{"compound": "IrPd₂Te₂", "space_group": "Ibam, no. 72", "method": "r2SCAN", "Te 5p orbital occupancy per atom": 4.0, "centroid of the occupied Te 5p PDOS (E_F = 0) [eV]": -4.80}